Computed values

ZrTiN2 (R-3m) was studied in DFT-PBEsol, where its E_form equals -1.9 eV atom⁻¹.
ordered Ge0.25Sn0.25Si0.5O2 (Pmmm) was studied in PW91 (remark: doubtful: it includes the strain energy of another functional's geometry), where its E_form equals -2.0 eV atom⁻¹.
When KHF2 (I4/mcm) is measured, the formation enthalpy is -221.72 kcal/mol (α, 298 K). alpha-potassium bifluoride was studied in DFT-PBEsol, where its E_form equals -2.3 eV atom⁻¹.
As measured, TiSe (phase not stated) has a formation enthalpy of -222 kJ/mol (298.15 K, provisional value, uncertainty 42 kJ/mol, phase homogeneity range uncertain, calorimetry). Within PET-OMat-S (machine-learned potential), titanium monoselenide (TiSe) (Pnma) is found to have an E_form of -1.1 eV atom⁻¹.
Within PET-OMat-S (machine-learned potential), ordered In0.5Al0.5P0.5Sb0.5 (R3m) is found to have an E_form of -0.2 eV atom⁻¹.
Ba2SrNb3O9 (P-3m1) was studied in DFT (LDA) (remark: doubtful: it includes the strain energy of another functional's geometry), where its E_form equals -3.2 eV atom⁻¹.
YScO3 (R-3) was studied in DFT-PBEsol, where its E_form equals -3.6 eV atom⁻¹.
Within PET-OMat-S (machine-learned potential), HfS2Se2Ta (Pm) (remark: doubtful: it includes the strain energy of another functional's geometry) is found to have an E_form of -1.1 eV atom⁻¹.
Within SevenNet-l3i5 (machine-learned potential), ordered ZnGeAs1.5P0.5 (C2) is found to have an E_form of -0.2 eV atom⁻¹.
Within DFT-PBEsol, AsGaIn5Sb5 (Cm) is found to have an E_form of -0.1 eV atom⁻¹.
A nanosheet of ordered GaTe0.5Se0.5 (R3m) (number of layers: 1) was studied in DFT (LDA) (remark: doubtful: it includes the strain energy of another functional's geometry), where its E_form equals -0.4 eV atom⁻¹.
GaLuO3 (R3c) was studied in MACE-MPA-0 (machine-learned potential), where its E_form equals -2.9 eV atom⁻¹.
Within vdW-DF2, MgSSeSn (R3m) (remark: doubtful: it includes the strain energy of another functional's geometry) is found to have an E_form of -0.9 eV atom⁻¹.
Experiment gives RuSi (phase not stated) a formation enthalpy of -67 kJ/mol (298 K). FeSi-type ruthenium monosilicide was studied in DFT-PBE, where its E_form equals -0.6 eV atom⁻¹.
Within optB88-vdW, Ge2Ni2Pd4Sn (Pm) is found to have an E_form of -0.4 eV atom⁻¹.
Within DFT-PBE, ordered NiGe0.5Si0.5 (Pmn21) is found to have an E_form of -0.4 eV atom⁻¹.
Within vdW-DF, ordered Hf0.8Zr0.2Se2 (P-3m1) is found to have an E_form of -1.4 eV atom⁻¹.
Within PET-OMat-S (machine-learned potential), Al4B4N3P5 (Imm2) (remark: doubtful: it includes the strain energy of another functional's geometry) is found to have an E_form of -0.3 eV atom⁻¹.
Within DFT-PBE, ordered ZnS0.6Te0.4 (C2) (remark: doubtful: it includes the strain energy of another functional's geometry) is found to have an E_form of -0.6 eV atom⁻¹.
In the lab, CdTe (zincblende, F-43m) shows a formation enthalpy of -100 kJ/mol, or -0.518 eV/atom. wurtzite cadmium telluride (P63mc) was studied in DFT-PBEsol, where its E_form equals -0.4 eV atom⁻¹.
CaGa2P2 (P63/mmc) was studied in DFT-PBEsol (remark: doubtful: it includes the strain energy of another functional's geometry), where its E_form equals -0.7 eV atom⁻¹.
CoCu3Sn4 (P-3m1) was studied in SevenNet-l3i5 (machine-learned potential), where its E_form equals 0.0 eV atom⁻¹.
PbSnO2Cl2 (Pc) was studied in optB88-vdW (remark: doubtful: it includes the strain energy of another functional's geometry), where its E_form equals -1.3 eV atom⁻¹.
C6Ta3V2W (P-6) was studied in DFT-PBEsol, where its E_form equals 0.0 eV atom⁻¹.
Within MACE-MPA-0 (machine-learned potential), ordered Al0.25In0.75Sb0.75As0.25 (R3m) is found to have an E_form of -0.2 eV atom⁻¹.
C3Hf4N3Ti2 (C2/m) was studied in DFT-PBEsol, where its E_form equals -1.5 eV atom⁻¹.
Within MACE-MPA-0+D3(BJ) (machine-learned potential), LaMg2O6Ta (R-3) is found to have an E_form of -3.1 eV atom⁻¹.
CoIn2N2Ti5 (I4/mmm) was studied in DFT-PBEsol (remark: not the ground state), where its E_form equals -0.9 eV atom⁻¹.
Within DFT (LDA), a sheet of HfZr2Se6 (R-3) (1 layer) (remark: doubtful: it includes the strain energy of another functional's geometry) is found to have an E_form of -1.3 eV atom⁻¹.
ordered AlTa0.5Nb0.5O4 (Cm) was studied in DFT-PBE (remark: doubtful: it includes the strain energy of another functional's geometry), where its E_form equals -2.6 eV atom⁻¹.
Within optB88-vdW, ordered Ga0.25Al0.75N (Pm) (remark: doubtful: it includes the strain energy of another functional's geometry) is found to have an E_form of -1.4 eV atom⁻¹.
Within DFT-r2SCAN, Mg2Zn5CdO8 (Pm) is found to have an E_form of -1.9 eV atom⁻¹.